Calculated properties

Ba at the K position in Ag1 Cu1 K2 Te2 (No. 187) (1/8 substitution) was studied in AM05 (remark: doubtful: it includes the strain energy of another functional's geometry), where its energy of substitution equals -0.33 eV. Ga at the Sn position in Bi1 Rb1 Sn1 (No. 186) (1/8 substitution) was studied in r2SCAN0, where its calculated maximum bandgap in the neighbourhood of the Fermi energy equals 0.307 eV, its calculated highest occupied to lowest unoccupied eigenvalue gap equals 0.307 eV, its net magnetic moment of the simulation cell (spin only) equals 1 Bohr magnetons and its highest spin moment of any atom equals 0.172 Bohr magnetons. The (101) surface of Ba1 Fe2 O6 Sr2 (No. 139) (3.8 Å thick layer) was studied in PET-OMat-S (machine-learned potential) (remark: not the ground state), where its γ_surf equals 0.64 J/m2. The (11-20) surface of Mg2 S1 Te1 (No. 160) (6.4 Å thick layer) was studied in WC (remark: doubtful: it includes the strain energy of another functional's geometry), where its γ_surf equals 0.47 J/m2. The (100) surface of trinickel boride (No. 63) (6.8 Å thick layer) was studied in r2SCAN meta-GGA, where its average DOS within approximately ±0.2 eV of the Fermi level equals 0.916 states/eV per atom. Within DFT (PBEsol), Br at the S position (site 3 of 5) in Pb3 S5 Zn2 (No. 8) (1/15 substitution) is found to have a lattice constant a of 6.859 Å, a length of lattice vector b of 3.911 Å, a unit-cell edge length c of 18.10 Å, an average distance from the impurity site to the 3 nearest atoms of 3.040 Å and a change in cell volume per atom of 1.101 %. Within HSE06 hybrid DFT, a neutral Ti vacancy (site 5 of 5) in Ti7WCu8 (Amm2) (32-atom cell) is found to have an average DOS within approximately ±0.4 eV of the Fermi level of 0.432 states/eV per atom. Within HSE06 hybrid DFT, a neutral Bi antisite on the Ag site in Ag1 Bi2 Cu1 In2 (No. 22) (36-atom supercell, elemental reference states) (remark: doubtful: it includes the strain energy of another functional's geometry) is found to have a formation energy of 0.96 eV. The (100) surface of Ga4 La1 Ti2 (No. 139) (13.7 Å thick layer) was studied in PET-OMAD-S (machine-learned potential), where its γ_surf equals 1.27 J/m2. A (100) film of Al1 Au2 Ca1 Ga1 (approximately 8 Å thick, with In on the outermost Al sites) was studied in DFT (PBEsol), where its calculated electronic band gap equals 0.00 eV. The (001) surface of Ir6 Mn1 Ti5 (No. 10) (6.6 Å thick layer) was studied in DFT (PBEsol) (remark: not the ground state), where its average DOS within approximately ±0.2 eV of the Fermi level equals 0.731 states/eV per atom, its spin polarization ratio near the Fermi energy equals 19.57 % and its highest spin moment of any atom equals 3.117 Bohr magnetons. The (010) surface of lithium monophosphide (No. 14) (12.3 Å thick layer) was studied in r2SCAN meta-GGA, where its average nearest-neighbor distance equals 2.365 Å, its geometric slab thickness excluding atomic radii equals 11.22 Å and its min. internuclear distance equals 2.103 Å.